DFT results

Within PET-OMAD-S (machine-learned potential), ordered Ge0.5Si0.5S2 (I-4, No. 82) is found to have a shear modulus (Hill average) of 18.42 GPa, a Young's modulus (Hill average) of 44.94 GPa, an elastic constant C11 of 51.11 GPa, an elastic constant C12 of 4.65 GPa, an elastic constant C13 of 22.06 GPa and an elastic constant C33 of 41.82 GPa.
BaTa2F6 (P-31m, No. 162) was studied in SevenNet-l3i5 (machine-learned potential), where its shear modulus (Hill average) equals 26.10 GPa, its Young's modulus (Hill average) equals 71.58 GPa, its elastic constant C11 equals 156.8 GPa, its elastic constant C12 equals 104.5 GPa, its elastic constant C13 equals 60.43 GPa and its elastic constant C33 equals 106.8 GPa.
ZrNi2Hg3 (P6/mmm, No. 191) was studied in PET-OMat-S (machine-learned potential), where its shear modulus (Hill average) equals 29.58 GPa, its Young's modulus (Hill average) equals 81.52 GPa, its elastic constant C11 equals 142.3 GPa, its elastic constant C12 equals 111.3 GPa, its elastic constant C13 equals 81.19 GPa and its elastic constant C33 equals 168.6 GPa.
Within PET-OMat-S (machine-learned potential), Y4BNS2 (P2/m, No. 10) is found to have a shear modulus (Hill average) of 66.99 GPa, a Young's modulus (Hill average) of 163.6 GPa, a Poisson's ratio (Hill average) of 0.221, a longitudinal speed of sound in a polycrystal of 6.219 km/s, a transverse speed of sound in a polycrystal of 3.721 km/s and an elastic Debye temperature of 458.8 K.
Mg3Mn2HgTe6 (P3m1) was studied in MACE-MPA-0 (machine-learned potential) (remark: not the ground state), where its shear modulus (Hill average) equals 12.59 GPa, its Young's modulus (Hill average) equals 33.89 GPa, its elastic constant C11 equals 55.41 GPa, its elastic constant C12 equals 30.02 GPa, its elastic constant C13 equals 24.59 GPa and its elastic constant C33 equals 60.92 GPa.
Within MACE-MPA-0 (machine-learned potential), CaYPdAg (F-43m, No. 216) is found to have a shear modulus (Hill average) of 23.08 GPa, a Young's modulus (Hill average) of 60.91 GPa, an elastic constant C11 of 88.21 GPa, an elastic constant C12 of 40.25 GPa, an elastic constant C44 of 22.50 GPa and a Poisson's ratio (Hill average) of 0.320.
Within MACE-MPA-0 (machine-learned potential), CsGaSe2 (C2/c, No. 15) is found to have a shear modulus (Hill average) of 5.56 GPa, a Young's modulus (Hill average) of 14.57 GPa, a Poisson's ratio (Hill average) of 0.310, a longitudinal speed of sound in a polycrystal of 2.225 km/s, a transverse speed of sound in a polycrystal of 1.168 km/s and an elastic Debye temperature of 117.0 K.
Within PET-MAD-S 1.6 (machine-learned potential), Pb3CaTe4 (Cmmm, No. 65) is found to have a shear modulus (Hill average) of 21.31 GPa, a Young's modulus (Hill average) of 54.12 GPa, a Poisson's ratio (Hill average) of 0.270, a longitudinal speed of sound in a polycrystal of 3.094 km/s, a transverse speed of sound in a polycrystal of 1.738 km/s and an elastic Debye temperature of 176.9 K.
Within r²SCAN, TeO3 (R-3c) (at 2 GPa) is found to have a shear modulus (Hill average) of 120.0 GPa, a Young's modulus (Hill average) of 272.0 GPa, an elastic constant C11 of 245.2 GPa, an elastic constant C12 of -13.44 GPa, an elastic constant C13 of 102.5 GPa and an elastic constant C33 of 317.2 GPa.
CaCoMnGe2 (I-4m2, No. 119) was studied in PET-OMat-S (machine-learned potential), where its shear modulus (Hill average) equals 44.80 GPa, its Young's modulus (Hill average) equals 114.5 GPa, its elastic constant C11 equals 139.4 GPa, its elastic constant C12 equals 46.64 GPa, its elastic constant C13 equals 67.09 GPa and its elastic constant C33 equals 136.7 GPa.
Au4Zn2Al (I4/mmm) was studied in MACE-MPA-0 (machine-learned potential), where its shear modulus (Hill average) equals 13.75 GPa, its Young's modulus (Hill average) equals 39.60 GPa, its elastic constant C11 equals 110.4 GPa, its elastic constant C12 equals 110.0 GPa, its elastic constant C13 equals 109.1 GPa and its elastic constant C33 equals 121.6 GPa.
Within PET-OMat-S (machine-learned potential), Nb3W2Mo (Amm2, No. 38) is found to have a shear modulus (Hill average) of 63.38 GPa, a Young's modulus (Hill average) of 173.8 GPa, a Poisson's ratio (Hill average) of 0.371, a longitudinal speed of sound in a polycrystal of 5.060 km/s, a transverse speed of sound in a polycrystal of 2.291 km/s and an elastic Debye temperature of 299.0 K.
Within GGA-PBEsol, Zr2N2O (I4/mmm) is found to have a shear modulus (Hill average) of 38.83 GPa, a Young's modulus (Hill average) of 107.6 GPa, an elastic constant C11 of 189.8 GPa, an elastic constant C12 of 131.4 GPa and an elastic constant C13 of 127.5 GPa.
Ba4Cd2Bi3As (Cm, No. 8) was studied in MACE-MPA-0 (machine-learned potential), where its shear modulus (Hill average) equals 11.69 GPa, its Young's modulus (Hill average) equals 30.18 GPa, its highest zone-centre vibration of the computed cell equals 132.4 cm⁻¹, its energy of mixing from Ba2CdBi2 and Ba2CdAs2 in the Cmc21 structure equals 2.758 meV/atom, its Poisson's ratio (Hill average) equals 0.291 and its longitudinal speed of sound in a polycrystal equals 2.521 km/s.
Ag2ZnCl4 (I-4) was studied in PET-OMAD-S (machine-learned potential), where its shear modulus (Hill average) equals 5.25 GPa, its Young's modulus (Hill average) equals 13.92 GPa, its elastic constant C11 equals 21.31 GPa, its elastic constant C12 equals 16.13 GPa, its elastic constant C13 equals 9.49 GPa and its elastic constant C33 equals 13.73 GPa.
Within MACE-MPA-0 (machine-learned potential), ZrCdIn2 (P4/mmm, No. 123) is found to have a shear modulus (Hill average) of 40.87 GPa, a Young's modulus (Hill average) of 104.7 GPa, an elastic constant C11 of 112.0 GPa, an elastic constant C12 of 56.91 GPa, an elastic constant C13 of 63.42 GPa and an elastic constant C33 of 129.7 GPa.